First-principles data

Formula	Space group	System	Functional	Remark	Result
rhombohedral molybdenum triboride	#166	C substitutional on B (CB), substituted fraction x = 1/24	PBEsol	-	electronic DOS in a window of about ±0.4 eV centered on the Fermi energy 0.157 states/eV per atom
tetragonal Zn2Pd3Nb	#123	Mo substitutional on Nb (MoNb), substituted fraction x = 1/4	N12	-	electronic DOS in a window of about ±0.4 eV centered on the Fermi energy 0.431 states/eV per atom
tetragonal Ti2MgO4	#141	Cd substitutional on Ti (CdTi), substituted fraction x = 1/8	r2SCAN	-	unit cell dimension a 6.043 angstrom; c 8.563 angstrom; average distance from the dopant site to its 6 nearest neighbors 2.260 angstrom; relative change in volume per atom 2.432 %
TlLi2Cl3	-	thin (010)-oriented layer, ~8 Å thick, indexed on the ordered crystal's axes, outermost Tl replaced by Cs	GW (G₀W₀@r²SCAN)	doubtful	computed E_g (direct) 7.295 eV
rhombohedral AlB3N4	#160	(11-20) surface plane, slab thickness = 5.4 Å	r2SCAN	-	valence band maximum below the vacuum level 5.6 eV
orthorhombic SnMg2SiN4	#17	-	PET-MAD-S 1.6+D3(BJ) (machine-learned potential)	-	B_0 154 GPa
rhombohedral Ti4N3	#166	-	HSE06	doubtful: it includes the strain energy of another functional's geometry	E_form -1.7 eV atom⁻¹
rhombohedral TiNb2Hf2C5	#160	neutral Nb vacancy (VNb) (site 1 of 2), pure-element reservoirs, 40-atom supercell	r2SCAN	-	defect formation energy 7.2 eV
tetragonal Pd4Pt2Y2B	#139	-	HISS	-	electronic DOS in a window of about ±0.4 eV centered on the Fermi energy 0.284 states/eV per atom
tetragonal AuPtCa2	#123	(110) surface plane, slab thickness = 7.4 Å	PBEsol	-	E_surf 0.8 J/m²
monoclinic GaCd2CuS4	#8	Sn substitutional on Ga (SnGa), substituted fraction x = 1/4	PBEsol	-	energy of substitution 1.1 eV
trigonal HfSi2C3	#156	Al substitutional on Si (AlSi) (site 4 of 4), 25% Al substitution	r2SCAN	-	unit cell dimension a 3.253 angstrom; c 16.38 angstrom; average distance from the dopant site to its 4 nearest neighbors 2.020 angstrom; relative change in volume per atom 3.145 %
La2YSc	Cm	neutral Y vacancy, 36-atom cell	HSE06	-	electronic DOS in a window of about ±0.4 eV centered on the Fermi energy 1.113 states/eV per atom
tetragonal NaFrTe	#129	-	HSE06	-	cell volume per atom 42 Å3/atom
rhombohedral AlTa2C	#160	neutral interstitial H atom (H_{i}), simulation box of 28 atoms	r²SCAN+SOC	-	electronic DOS in a window of about ±0.4 eV centered on the Fermi energy 0.297 states/eV per atom
cubic IrRuZrSc	#216	(110) surface plane, slab thickness = 9.1 Å	optB88-vdW	doubtful: it includes the strain energy of another functional's geometry	E_surf 2.2 J/m²